Formula  System  Method  Remark  Core-level Hf 4f7/2 binding energy (from the vacuum level of the adsorbate-free surface, calibrated to one measured line) [eV]
pristine monoclinic HfO<sub>2</sub>(-111)  surface Hf atom (bonded to 6 O, and to N of the adsorbate; 0.9 Å below the adsorbate-free surface's top heavy atom; one of 3 alike) beside the adsorbed product of the step Hf(NMe2)4 → Hf(NMe2)3* + NMe2*, surface coverage 0.76 nm⁻²  PBEsol ΔSCF on r2SCAN+rVV10 geometries  its lab check passed, but had no case like this; its calibration, in a metal, may not carry over; the product may have lower forms; less sure for a transition metal in a compound  21.20